[MACE-MPA-0 (machine-learned potential)] Sr2Fe2OSe2F2 (I4/mmm), at 8 GPa (remark: without LO-TO splitting): highest phonon wavenumber at q = 0 (without LO–TO splitting) = 478 1/cm
[PET-OMAD-S (machine-learned potential)] BaSrCaAs2 (Cmc21, #36) (remark: without LO-TO splitting): highest phonon wavenumber at q = 0 (without LO–TO splitting) = 234 1/cm
[DFT-PBEsol] GaAl2P2As (I-4m2, #119) (remark: without LO-TO splitting): highest phonon wavenumber at q = 0 (without LO–TO splitting) = 438 1/cm
[DFT-PBEsol] La2Ru3Co (R-3m, #166) (remark: without LO-TO splitting): highest phonon wavenumber at q = 0 (without LO–TO splitting) = 238 1/cm
[optB88-vdW] Ag2Te2Se (C2/m) (remark: without LO-TO splitting): highest phonon wavenumber at q = 0 (without LO–TO splitting) = 166 1/cm
[DFT-PBEsol] YAgSe2 (C2/m, #12), (010) biaxial strain, ε = -0.5% (remark: without LO-TO splitting): highest phonon wavenumber at q = 0 (without LO–TO splitting) = 204 1/cm
[PET-OMAD-S (machine-learned potential)] CsRb3K2As2 (P3m1, #156), at p = 2 GPa (remark: without LO-TO splitting): highest phonon wavenumber at q = 0 (without LO–TO splitting) = 154 1/cm
[SevenNet-l3i5 (machine-learned potential)] Ba3Au2Zn2As4 (P-3m1), +3% uniaxial strain along [1-100], other dimensions held (remark: without LO-TO splitting): highest phonon wavenumber at q = 0 (without LO–TO splitting) = 169 1/cm